Computed values

Compound, Symmetry, System, Method, Remark, Result
WSTe, "P6̄m2, no. 187", -, PBE+D3(BJ), doubtful: the gap is so narrow that the bands may be crossed or inverted, calculated minimum direct energy gap 0.214 eV
ordered Cs₀.₅Rb₀.₅CuHfN₂, "I4̄2m, no. 121", ε_biax = +0.5% in the (001) plane, GGA-PBE, -, calculated minimum direct energy gap 0.745 eV
In2AlGaO6, R3, at 6 GPa, MACE-MPA-0 (machine-learned potential), -, volume per atom 10.6 A^3/atom
TiNb₄Ta₃C₄, "P3m1, no. 156", -, GGA-PBEsol, -, calculated bandgap 0.00 eV